Computed values

orthorhombic AgF2 (Immm) by r2SCAN+D3(BJ) (remark: doubtful) -> mean distance to the nearest neighbour 2.119 Å, lattice constant b 4.443 Å, lattice constant c 5.438 Å
trigonal Hf2C (P-3m1) by r2SCAN (remark: doubtful) -> mean distance to the nearest neighbour 2.270 Å